An O atom (bonded to 3 Al at 1.79 to 2.02 Å; 2.0 Å from the defect's centre; 4.1 Å into the amorphous Al2O3 from the interface at the Ga face (0001) of Al0.25Ga0.75N) at an O vacancy (charge 0; 4.8 Å into the amorphous Al2O3 from the interface at the Ga face (0001) of Al0.25Ga0.75N) in a stack of Al2O3 on Al0.25Ga0.75N(0001) was studied in PBEsol ΔSCF on HSE06 geometries (remark: atoms' shifts narrowly missed their lab check; one small model of the interface; the glass has partly ordered; atoms move off their sites), where its ΔEB(O 1s) relative to the same atom in the defect-free system equals 0.65 eV, its initial-state contribution to the O 1s core-level shift relative to the same atom without the defect equals 0.89 eV and its screening part of the defect-induced O 1s core-level shift (same atom, with vs. without the defect) equals -0.24 eV. HfCl4 adsorbed on a full inhibitor layer of diethyl sulfide (bound by Et2S → C2H5S* + C2H5*; 2.5 per nm²), less one molecule per cell, on bare Ru(0001) (1.57 nm² cell, gas at 10 Pa) was studied in transition-state theory on optB88-vdW//r²SCAN+rVV10 (remark: not checked against measurements; with estimated vibrations), where its log10 of the fractional coverage of physisorbed or chemisorbed intact molecules in equilibrium with the gas at 250 °C, not counting reactions equals 0.0. gaseous TaHF3 (name: trifluorohydridotantalum) was studied in binary-encounter-Bethe (BEB) theory on Hartree-Fock orbitals with an ωB97M-V threshold (remark: not checked against measurements; Hartree-Fock's electronic state may differ from DFT's), where its peak total electron-impact ionisation cross-section equals 6.98 Å² and its electron energy at the ionization cross section maximum equals 106 eV. Within LAK on r²SCAN geometries, an O atom (bonded to 1 In and 3 Zn; 3.94 Å from the defect) at interstitial H (charge +1; as a hydroxyl; nearest metals Zn at 2.3 Å, Zn at 2.4 Å, In at 2.7 Å, In at 2.8 Å and Ga at 2.9 Å) in amorphous multicomponent oxide with In, Ga and Zn cations in a mole ratio of 4:2:3 (remark: such values missed their lab check; a learned potential made the glass; the structure isn't a minimum in HSE06; includes a lasting rearrangement of the glass) is found to have a ¹⁷O NMR quadrupolar coupling parameter C_Q of -1.37 MHz. Ru substituting for Ni at the Σ3 (111)[1-10] symmetric tilt grain boundary in NiAl with the CsCl structure (one solute atom per 0.57 nm²) was studied in PBEsol (remark: not checked against measurements), where its Rice-Wang strengthening energy per solute atom (positive = strengthening, negative = embrittling), solute in its most stable site on either fracture surface equals 0.03 eV. Within r²SCAN, Al on Si's site next to interstitial H in 4H-SiC (space group P63mc) (4H polytype, charge 0, Cs symmetry, local vibrational mode: the 4th highest of 4, a bend or wag of H across its bond to C, in a phonon gap) is found to have a kinetic energy distribution (KED) fraction for the H atom in the defect of 0.52 and an angle between the c axis and the displacement of the defect H atom of 90 °. Within r²SCAN, a Zn atom (bonded to 4 O; 2.96 Å from the defect) at an O vacancy holding two H (charge +2; as one H on metal and a hydroxyl; the missing O was bonded to 2 In and 2 Zn; nearest metals In at 2.2 Å, In at 2.6 Å, Zn at 2.7 Å, Zn at 3.0 Å and In at 3.8 Å) in amorphous multicomponent oxide with In, Ga and Zn cations in a mole ratio of 2:1:2 (remark: such values missed their lab check; a learned potential made the glass; the structure isn't a minimum in HSE06) is found to have a ⁶⁷Zn C_Q of 25.7 MHz and an EFG asymmetry parameter η of 0.84. A C atom (in C2F4; bonded to 2 F and C, and to O of the surface) of reacted C2F4 (turned into C2HF4O (with OH from the slab, on Si)) on (101) surface of α-cristobalite SiO2 with a single-silanol density of 4.9 nm⁻² (coverage 0.61 per nm²) was studied in HSE06 ΔSCF on r²SCAN+rVV10 geometries (remark: its lab check passed, but had no case like this; other products may be lower), where its C 1s XPS binding energy referred to the vacuum level of the surface before adsorption and calibrated to a single measured peak equals 297.23 eV. An O atom (bonded to 2 Ti at 1.80 to 2.65 Å and 1 Hf at 1.96 Å; bonded to the added Ti; 1.8 Å into the monoclinic HfO2(010) from the electrode's outer plane) at Ti on Hf's site (3.2 Å into the monoclinic HfO2(010) from the electrode's outer plane) in a stack of MIM structure with a monoclinic HfO2(010) dielectric, TiN(001) electrodes and 3.7 × 10¹⁴ cm⁻² of excess O was studied in PBEsol ΔSCF on r²SCAN geometries (remark: atoms' shifts narrowly missed their lab check; one small model of the interface), where its ΔEB(O 1s) relative to the same atom in the defect-free system equals -0.54 eV, its initial-state contribution to the O 1s core-level shift relative to the same atom without the defect equals -0.28 eV and its screening part of the defect-induced O 1s core-level shift (same atom, with vs. without the defect) equals -0.26 eV. gaseous NbCl3 (name: niobium trichloride) was studied in binary-encounter-Bethe (BEB) theory on Hartree-Fock orbitals with an ωB97M-V threshold (remark: not checked against measurements; Hartree-Fock's electronic state may differ from DFT's), where its total ionisation cross section σ_ion for 10 eV electrons equals 0.140 Å², its total ionisation cross section σ_ion for 12 eV electrons equals 0.357 Å², its total ionisation cross section σ_ion for 15 eV electrons equals 1.59 Å², its total ionisation cross section σ_ion for 20 eV electrons equals 5.02 Å², its total ionisation cross section σ_ion for 30 eV electrons equals 9.26 Å² and its total ionisation cross section σ_ion for 50 eV electrons equals 12.6 Å². an atomic O adlayer on Si-terminated HfSi(210) (b < c < a) (1.07 nm² cell) was studied in rev-vdW-DF2, where its Φ(θ = 0.9 nm⁻²) equals 4.45 eV, its Bader net charge per adsorbed species (mean) at 0.9/nm² equals -1.46 e, its Φ(θ = 3.7 nm⁻²) equals 4.56 eV, its Bader net charge per adsorbed species (mean) at 3.7/nm² equals -1.45 e, its Φ(θ = 5.6 nm⁻²) equals 4.84 eV and its Bader net charge per adsorbed species (mean) at 5.6/nm² equals -1.44 e. the reaction N2H4* → 2 NH2* on Mo(110) precovered with 1.7 PhEt per nm² (1.75 nm² cell, PhEt: ethylbenzene) was studied in rev-vdW-DF2 (remark: the search may have missed a lower arrangement of the layer), where its r‡(N–N), breaking bond equals 1.76 angstrom, its absolute value of the transition-state imaginary frequency, frozen slab equals 600 1/cm, its Bader charge on the adsorbate in the transition state (net) equals -0.24 e and its zero-point energy correction to the forward activation energy equals -0.09 eV. gaseous GaMe2(tBu) (name: (tert-butyl)dimethylgallium) was studied in ωB97X-D3(BJ), where its vibrational zero-point energy equals 5.241 eV. Within LAK + Boltzmann transport with a constant mean free path, CaIn4Rh (space group Pmma, No. 51) (r2SCAN structure, axes b < c < a) (remark: the same calculation in r2SCAN missed its lab check) is found to have an ordinary Hall coefficient R0 at 295 K in a weak field parallel to a (negative for electron-like carriers) of 7.24 ×10⁻¹⁰ m³/C, an ordinary Hall effect (OHE) coefficient in a weak b-axis magnetic field at 295 K (negative for electrons) of 3.30 ×10⁻¹⁰ m³/C, a normal Hall coefficient at 295 K in a weak magnetic field parallel to c (negative for n-type conduction) of 9.54 ×10⁻¹⁰ m³/C and a low-field ordinary Hall constant at 295 K, averaged over field directions (positive if hole-like) of 6.69 ×10⁻¹⁰ m³/C. Within r²SCAN, a Zn atom (bonded to 4 O; to 3 O without the defect; 2.80 Å from the defect) at an O vacancy holding one H (charge +1; as H on metal; the missing O was bonded to 1 In and 3 Zn; nearest metals Zn at 1.9 Å, In at 2.1 Å, Zn at 2.3 Å, Zn at 2.8 Å and Zn at 3.2 Å) in amorphous In-Zn-O with In:Zn = 1:3 (remark: such values missed their lab check; a learned potential made the glass) is found to have a ⁶⁷Zn C_Q of -35.1 MHz and an EFG asymmetry parameter η of 0.67. Within rev-vdW-DF2//r²SCAN+rVV10, the reaction NH3(g) → NH2* + H* (dissociative adsorption) at neighbouring atoms of two dimers in one row (bare Si and bare Si) on clean Si(001)-(2×1) (2.36 nm² cell) (remark: r2SCAN+rVV10 missed its lab check on barriers; the path was followed in a higher electronic state) is found to have a forward reaction barrier from the adsorbed state of 0.98 eV, a TS energy vs. separated reactants of -0.50 eV and a backward reaction barrier of 1.26 eV.